DFT results

At the r2SCAN+rVV10 level, the band of the O-H stretch of hydrogen-bonded OH bonded to Si (the higher in wavenumber of 2 such; one mode per cell) at the reacting site after the step Al-O-H* + Hf(NMe2)4 → Al-O-Hf(NMe2)3* + HNMe2 (earlier: AlMe3 monomer binds at O-H and loses Me as CH4, then H2O replaces the grafted group's Me with OH, releasing CH4 (twice)) on OH-terminated α-cristobalite SiO2(101) with 4.9 single Si-OH groups per nm² (1.6 nm² cell) (remark: such values missed their lab check in r2SCAN+rVV10; the product may have lower forms) shows a harmonic wavenumber of 3160 cm-1 and a harmonic wavenumber with D in place of H of 2309 cm-1.